First-principles data

At the PBEsol level, Bi2SeO6 in #68 shows a shear modulus (VRH average) of 43.71 GPa, an E_Hill of 116.3 GPa, a polycrystalline Poisson's ratio ν (Hill average) of 0.330, a speed of sound (longitudinal, polycrystalline) of 4.663 km s⁻¹ and a speed of sound (shear waves, polycrystal) of 2.348 km s⁻¹.

According to r2SCAN, the (110) face of ordered Ta2W0.5Mo0.5 in #123 (9.1 Å film) has a work function Φ of 4.77 eV.

According to vdW-DF-cx, Ag replacing Mg in BiPdMg2 in #123 (1 in 16) (remark: doubtful: it includes the strain energy of another functional's geometry) has a substitutional energy of 0.70 eV.

According to r2SCAN, Al2Ga3ScN6 in #3 has an a of 4.497 Å, a lattice parameter b of 4.531 Å, a c lattice constant of 7.175 Å, a ρ of 4.690 g/cm³, a mean distance to the closest neighbouring atom of 1.930 Å and an average distance from Sc to its 4 nearest neighbors of 2.065 Å.

According to optPBE-vdW, Sn2Zr2SSe7 in #156 has a bulk modulus K of 28 GPa.

According to vdW-DF-cx, Pb replacing In (14-fold site) in In3Sc2Sr in #123 (1 in 12) has a near-Fermi-level density of states (DOS, window half-width ≈ 0.4 eV) of 0.783 states/eV per atom.

According to PBEsol, the (010) face of HgTi2Br4 in #12 (6.9 Å film) has an E_vac − E_VBM of 4.20 eV.

At the HSE12s level, the (001) face of CuCaO2 in #63 (3.8 Å film) shows a computed bandgap of 1.19 eV. When bulk CuCaO2 (P4/mmm) is measured, the band gap is 1.5 eV.

According to HSE06, a neutral O interstitial in ordered MoS0.5Te1.5 in #156 (36-atom cell) has a computed HOMO-LUMO energy gap ΔEHL of 0.000 eV.

According to r2SCAN, a neutral Se-site vacancy (next to 2 Pt and 1 Te) in a sheet of PtTeSe4 (36-atom cell) has an E_vac − E_VBM of 5.23 eV.

At the AM05 level, RhAsSe in #198 (remark: doubtful: it includes the strain energy of another functional's geometry) shows a ΔEf of -0.60 eV per atom.

According to r2SCAN, ordered Pt3Si0.25Ge0.75 in #8 has a volume per atom of 15.3 Å³ per atom.

According to PBEsol, a neutral F-site vacancy in GaFeCsF6 in #149 (27-atom cell, from the pure elements) has an E_form of 4.41 eV.

According to PBEsol, MnHf6As2 in #157 has a near-Fermi-level density of states (DOS, window half-width ≈ 0.4 eV) of 0.807 states/eV per atom, a degree of spin polarisation around EF of -0.57 % and a maximum atom-resolved spin moment of 0.718 μB.

At the r2SCAN+D3(BJ) level, a neutral Li-site vacancy (site 2 of 3) in Tl2Li5 in #166 (28-atom cell) shows a near-Fermi-level density of states (DOS, window half-width ≈ 0.4 eV) of 0.352 states/eV per atom.

At the PBEsol level, Cd substituting for Zn in Ba2ZnO2Cl2 in C2/m (1 in 6) shows a substitutional energy of 0.74 eV.